Formula & Symmetry & System & Theory & Remark & Result \\
\hline
Ti2BC & P21/m & (100) surface, 13.1 Å film & rev-vdW-DF2 & - & density of states N(E) averaged over approximately E$_{F}$ ± 0.2 eV 0.297 states/eV per atom \\
CoNiGeSi & Pmc21 & (010) surface, 11.6 Å film & GGA-PBEsol & - & computed bandgap energy 0.00 eV \\
TiVO3 & R3c & neutral O interstitial, 40-atom cell & GGA-PBEsol & not the ground state; doubtful: the moment doesn't fit the electron count, so bands are partly filled on this k-mesh & total magnetic moment per cell 13.22 μB; max. atomic spin moment m$_{s}$ 1.298 μB \\
Heusler AlFe$_{2}$Cr & - & (110) slab, slab thickness = 7.9 Å & GGA-PBEsol & doubtful & γ$_{surf}$ 2.67 J/m2 \\
TaNbRu2 & P4/mmm & - & GGA-PBEsol & - & formation energy from the elements -0.26 eV per atom \\
orthorhombic ReTi & Cmmm & - & GGA-PBE & - & cell length a 3.103 Å; length of lattice vector b 4.554 Å; c 4.317 Å; density ρ 12.74 g cm⁻³; avg. NN distance r$_{NN}$ 2.658 Å; shortest interatomic distance 2.658 Å \\
monoclinic Al$_{8}$P$_{3}$As$_{5}$ & Cm & As-site Se (SeAs) (site 3 of 5), 1 of 10 replaced & PBEsol0 & doubtful & total magnetic moment per cell 0.000 μB; max. atomic spin moment m$_{s}$ 0.000 μB \\
Ru & - & slab model of the (001) surface, about 9 Å thick, with nickel in place of the outermost ruthenium & GGA-PBEsol & - & density of states N(E) averaged over approximately E$_{F}$ ± 0.2 eV 1.283 states/eV per atom \\
Mg2H2O3 & P-3m1 & sheet, 3 layers & PBE0@PBE & - & computed smallest direct gap 4.995 eV \\
tetragonal CoFe$_{2}$Mn & P4mm & (110) slab, slab thickness = 5.9 Å & GGA-PBEsol & - & work function 4.89 eV \\
MoSeS & - & two-dimensional structure & GGA-PBE & doubtful & electron affinity (EA) 3.91 eV \\
Sn$_{2}$Cr & - & slab model of the (0001) surface, about 10 Å thick, with molybdenum in place of the outermost chromium & GGA-PBE & - & work function 4.22 eV \\
tetragonal LaTeF & P4/nmm & (100) slab, slab thickness = 4.3 Å & SevenNet-0+D3(BJ) (machine-learned potential) & - & γ$_{surf}$ 0.59 J/m2 \\
rhombohedral MgGaInO$_{4}$ & R3m & (11-20) slab, slab thickness = 8.4 Å & PBE0 & - & computed smallest direct gap 4.096 eV \\
MgNiF4 & Cmmm & - & GGA-PBE & - & max. atomic spin moment m$_{s}$ 1.705 μB \\
orthorhombic Al$_{2}$In$_{2}$Sr & Imm2 & (100) slab, slab thickness = 4.7 Å & GGA-PBE & - & avg. NN distance r$_{NN}$ 2.908 Å; separation of the film's two opposite outermost atomic planes 2.905 Å; shortest interatomic distance 2.655 Å \\